r2SCAN ΔSCF on r2SCAN+rVV10 geometries gives a Cl atom (bonded to Al; accepting 2 H bonds from O) of intact adsorbed AlMe2Cl on hydroxyl-covered (0001) face of alpha-Al2O3 bearing 15.3 bridged OH groups per square nanometre (areal coverage of 0.73 per square nanometer) (remark: not checked against measurements) a core-level Cl 2p3/2 binding-energy shift (relative to Cl bonded to Al in gaseous AlMe2Cl) of -2.60 eV, an initial-state part of the Cl 2p3/2 shift (relative to Cl bonded to Al in gaseous AlMe2Cl) of -1.59 eV and a final-state (screening) part of the Cl 2p3/2 shift (relative to Cl bonded to Al in gaseous AlMe2Cl) of -1.01 eV.
r2SCAN + a Boltzmann size-effect model gives CaCo2Si2 in I4/mmm, #139 ((111) surface orientation, [1-10] transport direction, no grain boundaries, purely diffuse surface scattering) (remark: not checked against measurements; its bulk resistivity comes from a calculation that missed its lab check) a square-wire resistivity at 295 K and 5 nm linewidth of 51.2 micro-ohm cm, a square-wire resistivity at 295 K and 10 nm linewidth of 32.6 micro-ohm cm and a square-wire resistivity at 295 K and 20 nm linewidth of 23.1 micro-ohm cm.
DFT-r2SCAN predicts that a Zn atom (bonded to 4 O; 2.76 Å from the defect) at interstitial H (charge +1; as a hydroxyl; nearest metals In at 2.6 Å, In at 2.7 Å, Zn at 2.7 Å, Zn at 2.8 Å and Zn at 3.0 Å) in amorphous In-Ga-Zn oxide (In:Ga:Zn = 2:1:2) (remark: not checked against measurements; a learned potential made the glass; without the cell's charged background, about 0.2 eV higher per unit of positive charge; with the core hole its sign may differ) has a Zn 1s XPS binding energy shift (initial-state approximation) referenced to the mean of all Zn sites in the defect-free film of -0.40 eV and a Zn 1s BE shift (initial state only, same atom, defective minus pristine) of 0.06 eV.
HSE06 ΔSCF predicts that an O atom (bonded to 3 Hf at 2.09 to 2.16 Å; 5.3 Å into the amorphous HfO2 from the SiO2/HfO2 interface nearest the channel's lower face) in a stack of HfO2/SiO2 (La-doped) on Si(001) (remark: atoms' shifts narrowly missed their lab check; one small model of the interface; includes this model's interface dipole) has an O 1s core-level shift (CLS) from the average BE inside the amorphous SiO2 covering the channel's upper face of -2.10 eV.